First-principles data

At the PBEsol level, SbO in Pm-3m shows a volume per atom of 16 Å³ per atom.

At the PBE level, O substituting for As in a sheet of BAs (1 in 16) shows a conduction band minimum below the vacuum level of 4.1 eV.

According to revPBE, a (110) slab of WGeSi in I4mm (7.0 Å thick film) has a work function Φ of 4.5 eV.

According to PBE, a (10-10) slab of wurtzite gallium antimonide (11.4 Å thick film) has a mean nearest-neighbour (NN) spacing of 2.658 Å, a film thickness t from the outermost nuclear positions of 9.439 Å and a shortest nearest-neighbor distance of 2.606 Å.